Computed values

the RPA on the spins' coupling (on r2SCAN+U's orbitals) predicts that Mn3V2O8 [Cmce] has a lead of parallel spins by the RPA of -23 meV per magnetic atom. r2SCAN gives Ba1 O13 S4 [No. 15] a volume of 14.6 Å³/atom. the RPA on formation and cohesion (on r2SCAN's orbitals) predicts that ordered CdTe0.2Se0.8 [No. 119] has a cohesive energy by the RPA of 2.36 eV per atom and a formation energy by the RPA of -0.68 eV per atom. r2SCAN+rVV10 predicts that Sc3GeN2 [P63/mmc] has a volume of 13.9 Å³/atom. r2SCAN gives the (011) surface of Br5 In2 La1 [No. 62] a surface energy of 0.14 J/m2. diffusion Monte Carlo on cohesion (with LDA's fixed nodes, against r2SCAN) predicts that Ba3 O6 P2 [No. 2] has a correction by diffusion Monte Carlo to the cohesive energy of -0.07 eV per atom. r2SCAN gives Cu1 Hf1 Si1 [No. 62] a volume of 15.0 Å³/atom. HSE06 predicts that CdCr2S4 thiospinel has a calculated least direct gap of 2.14 eV. r2SCAN+rVV10 predicts that Cd1 Cu2 Ge1 Se3 Te1 [No. 8] has a volume of 24.1 Å³/atom. r2SCAN+rVV10 gives the (01-12) surface of ordered MgTe0.25Se0.75 [No. 166] a surface energy of 0.64 J/m2. r2SCAN+U predicts that Fe2 O10 P3 [No. 11] has an energy of formation of -2.25 eV/atom. r2SCAN predicts that Fe1 Mn7 [No. 229] has a bulk modulus of 92 GPa.